Calculated properties

Task: estimate the GGA-PBEsol result for BaFe2PAs [I4mm].
Answer: formation energy -0.77 eV/atom

Q: What does HSE give for GaAu6Hf [P4/mmm, No. 123] (remark: doubtful: it includes the strain energy of another functional's geometry)?
A: The formation energy is -0.17 eV/atom.

Q: What does r²SCAN+rVV10 give for InZnRu6V4 [I4/mmm, No. 139]?
A: The formation energy is -0.33 eV/atom.

Task: estimate the DFT-LDA result for AlGaInSb2As [Cc, No. 9] (remark: doubtful: it includes the strain energy of another functional's geometry).
Answer: formation energy -0.18 eV/atom